DFT results

When hexagonal TiNiGa intermetallic (P6̄2m) is calculated with DFT-r2SCAN, the magnetization is 0.10 T and the spin polarisation at the Fermi level is 55 %.

We ran DFT-r2SCAN on cubic La₅Ir₃In₂ intermetallic (I2₁3) (remark: metallic, and in good metals electrons carry most of the heat) and found that its bulk-to-shear modulus ratio is 4.18, its longitudinal acoustic velocity is 3.17 km s⁻¹, its transverse wave speed cT is 1.35 km s⁻¹, its average elastic wave velocity vm is 1.53 km s⁻¹, its ΘD is 152 K and its minimum lattice thermal conductivity is 0.37 W m-1 K-1.